First-principles data

1. the reaction Mo(NH)Br2* → MoBr2* + NH* on Mo/N-terminated β-Mo2N(001): harmonic transition-state theory on RPBE//rev-vdW-DF2 (remark: the saddle has no imaginary mode on a rigid slab) base-10 logarithm of the forward reaction rate constant in s⁻¹ at 200 °C 4.9, base-10 logarithm of the forward reaction rate constant in s⁻¹ at 300 °C 6.4, base-10 logarithm of the forward reaction rate constant in s⁻¹ at 400 °C 7.5, log₁₀(k_−1/s⁻¹), reverse step, per site with θ = 1 for each reacting adsorbate, T = 300 °C 3.9
2. the reaction Me-amd* + HCOOH* → HMe-amd* + HCOO* on Ru(10-15), HMe-amd: N,N'-dimethylacetamidine, Me-amd: N,N'-dimethylacetamidinate: harmonic transition-state theory on optB88-vdW//rev-vdW-DF2 (remark: the same calculation in rev-vdW-DF2 missed its lab check on barriers) common logarithm of the rate constant of the forward reaction in s⁻¹ per site, at 200 °C and unit coverages 7.5, common logarithm of the rate constant of the forward reaction in s⁻¹ per site, at 300 °C and unit coverages 8.5, common logarithm of the rate constant of the forward reaction in s⁻¹ per site, at 400 °C and unit coverages 9.2, log₁₀(k_−1/s⁻¹), reverse step, per site with θ = 1 for each reacting adsorbate, T = 300 °C 2.5
3. breakdown of SiF₂CH₃ already adsorbed on Ni/Si-terminated NiSi(111) into CH₃* and SiF₂*: harmonic transition-state theory on r2SCAN+rVV10//rev-vdW-DF2 (remark: the same calculation in rev-vdW-DF2 missed its lab check on barriers; a stray imaginary mode, so a lower structure may lie near) base-10 logarithm of the forward reaction rate constant in s⁻¹ at 200 °C 4.2, base-10 logarithm of the forward reaction rate constant in s⁻¹ at 300 °C 5.7, base-10 logarithm of the forward reaction rate constant in s⁻¹ at 400 °C 6.7, log₁₀(k_−1/s⁻¹), reverse step, per site with θ = 1 for each reacting adsorbate, T = 300 °C 1.5
4. surface reaction SiHCl₃(ads) → SiHCl₂(ads) + Cl(ads) on C49-TiSi₂(021) with Si termination (lattice parameters a < c < b): harmonic transition-state theory on RPBE//rev-vdW-DF2 (remark: a lower path, on which other bonds change too, may exist; the saddle is mainly another motion than the bond's breaking; further bonds break past the saddle; the reactant is unbound in this method, so this means little) base-10 logarithm of the forward reaction rate constant in s⁻¹ at 200 °C 3.4, base-10 logarithm of the forward reaction rate constant in s⁻¹ at 300 °C 4.9, base-10 logarithm of the forward reaction rate constant in s⁻¹ at 400 °C 5.9